Crystal & Space group & Case & Method & Wavenumber below which vibrational modes carry 50% of the heat current [cm⁻¹] & Wavenumber below which vibrational modes carry 90% of the heat current [cm⁻¹] \\
\hline
InBr$_3$ (indium(III) bromide) & C2/m, No. 12 & T = 300 K & r2SCAN+rVV10 & 30 & 78 \\
Zn$_2$GeSiN$_4$ & P2$_1$, No. 4 & T = 300 K & r2SCAN meta-GGA & 69 & 123 \\
rubidium yttrium bismuth selenide (Rb$_2$YBiSe$_4$) & P2/m, No. 10 & T = 600 K & r2SCAN+rVV10 & 38 & 100 \\
calcium molybdenum oxide (Ca$_2$Mo$_3$O$_8$) & P6$_3$mc, No. 186 & T = 300 K & r2SCAN+U & 60 & 174 \\